DFT (r2SCAN) run on orthorhombic IrTi3O (Cmcm, No. 63) finished: DOS at the Fermi level (SOC included) = 0.67 per eV per atom, cohesive energy with SOC = 6.23 eV atom⁻¹
DFT (r2SCAN) run on cubic Zn3Hf3C (Fd-3m, No. 227) finished: DOS at the Fermi level (SOC included) = 0.59 per eV per atom, cohesive energy with SOC = 4.84 eV atom⁻¹